Task: estimate the optB88-vdW result for Sc6GeAs2Te3 (P-1).
Answer: DOS near EF (about ±0.4 eV) 0.412 states/eV per atom

Task: estimate the HSE06 result for Mo5RuAgAl (Pmm2) (remark: doubtful: the average over energy may be far from the value at the Fermi level itself, and can even change the other way).
Answer: DOS near EF (about ±0.4 eV) 0.471 states/eV per atom

Q: What does HSE06 give for a neutral In-on-Zr antisite (site 1 of 2) in Zr3In (I4/mmm) (36-atom cell)?
A: The DOS near EF (about ±0.4 eV) is 0.707 states/eV per atom.

Q: What does r2SCAN give for In substituting for Zn (site 1 of 2) in Au8AgZn5 (I-4) (1 in 10)?
A: The DOS near EF (about ±0.4 eV) is 0.267 states/eV per atom.

Q: What does GFN1-xTB (tight binding) give for Ge3Si5C6 (P1)?
A: The DOS near EF (about ±0.4 eV) is 0.081 states/eV per atom.

Q: What does r²SCAN+D3(BJ) give for Cl at the S position (Cl_S) (next to 1 Ti) in Ti2Sn3S6Se4 (P-1) (1 in 12)?
A: The DOS near EF (about ±0.4 eV) is 0.127 states/eV per atom.

Q: What does vdW-DF give for neutral antisite Se on the S sublattice (Se_S) (next to 3 Ta) in Hf2TaS2Se4 (P3m1) (36-atom cell)?
A: The DOS near EF (about ±0.4 eV) is 0.281 states/eV per atom.

Q: What does PBEsol give for Bi at the Nb position (Bi_Nb) in NbPt2 (Immm) (1 in 9)?
A: The DOS near EF (about ±0.4 eV) is 0.591 states/eV per atom.

Task: estimate the PBEsol result for Sc at the Ta position (Sc_Ta) (site 2 of 2) in TaSi2C3 (Cm) (1 in 6).
Answer: DOS near EF (about ±0.4 eV) 0.229 states/eV per atom

Task: estimate the HSE06 result for CoPt3Ni2Al5Cd (C2/m) (close pair) (remark: not the ground state).
Answer: DOS near EF (about ±0.4 eV) 0.216 states/eV per atom, near-EF spin polarization 7.78 %, net spin magnetisation per cell 3.973 μ_B and largest local magnetic moment (spin contribution) 1.776 μ_B

Task: estimate the vdW-DF3-opt1 result for Mo5B2P (Fmmm).
Answer: DOS near EF (about ±0.4 eV) 0.656 states/eV per atom

Task: estimate the r2SCAN result for In at the Cu position (In_Cu) in L12 AuCu3 (Pm-3m) (8.33% In).
Answer: DOS near EF (about ±0.4 eV) 0.299 states/eV per atom